Calculated properties

Ca1 Cu2 O4 (Pbcm, no. 57) was studied in DFT-r2SCAN, where its modulus of rigidity equals 49.5 GPa, its E equals 123 GPa, its Poisson's ratio σ equals 0.25, its ρ$_{calc}$ equals 4.81 g/cm³, its bulk modulus (K) equals 74.3 GPa and its elastic anisotropy index Aᵁ equals 1.3.
B3 Cd4 O10 Y1 (Cm, no. 8) was studied in r2SCAN shifted to the HSE06 gap, where its refractive index at 12° from [001] at a wavelength of 589 nm equals 1.83, its refractive index at 589 nm for light polarized along b equals 1.86 and its real part of the refractive index at 589 nm with the electric field 22° off the a axis equals 1.89.
N6 Sc5 V1 (C2/m, no. 12) was studied in DFT-r2SCAN, where its mean net atomic charge of Sc from Bader analysis equals 1.86 e, its mean net atomic charge of V from Bader analysis equals 1.73 e and its mean net atomic charge of N from Bader analysis equals -1.84 e.
Within DFT-r2SCAN, HZO (HfZrO$_{4}$) (I4$_{1}$md, no. 109) is found to have a mean net atomic charge of Hf from Bader analysis of 2.75 e, a mean net atomic charge of Zr from Bader analysis of 2.72 e and a mean net atomic charge of O from Bader analysis of -1.37 e.
Within DFT-r2SCAN, ZrAgZn17 (R3m) is found to have a zirconium 4d density of states at the Fermi energy per eV per zirconium atom of 0.99, a silver 4d density of states at the Fermi energy per eV per silver atom of 0.027 and a zinc 3d density of states at the Fermi energy per eV per zinc atom of 0.006.
C9H15NO4 (P-1) was studied in r2SCAN+rVV10, where its hull distance equals 152 meV/atom, its atomisation energy per atom equals 4.55 eV atom⁻¹ and its ρ$_{calc}$ equals 1.44 g/cm³.
Co7 In14 Zr9 (Fm$\bar{3}$m, no. 225) was studied in DFT-r2SCAN, where its ΔE$_{f}$ equals -0.34 eV atom⁻¹.
Ca3 Sn2 (P4$_{3}$2$_{1}$2, no. 96) was studied in DFT-r2SCAN, where its electron effective mass m$_{n}$* (density of states) equals 1.1 mₑ, its electron effective density of states (Nc) at 300 K equals 2.9e+19 cm^-3, its ΔE to next CB equals 0.13 eV, its effective mass of a hole (m*$_{h}$) equals 0.80 mₑ, its density of states effective mass of holes equals 2.7 mₑ and its valence-band effective DOS at 300 K equals 1.1e+20 cm^-3.